DFT results

compound & space group & system & method & result \\
\hline
In4S2SeTe & P3m1 & - & PBE+D3(BJ) & lowest optical phonon at the zone centre (negative if imaginary) 20.49 cm⁻¹ \\
InN2Sc & R-3m & - & PET-OMat-S+D3(BJ) (machine-learned potential) & lowest optical phonon at the zone centre (negative if imaginary) 143.1 cm⁻¹ \\
rock salt NSc & Fm-3m & -1% (001) biaxial strain & PBE & lowest optical phonon at the zone centre (negative if imaginary) 264.8 cm⁻¹ \\
CaHfO6SrTi & F-43m & - & PBE & lowest optical phonon at the zone centre (negative if imaginary) -180.2 cm⁻¹; mean electronic relative permittivity 5.183 \\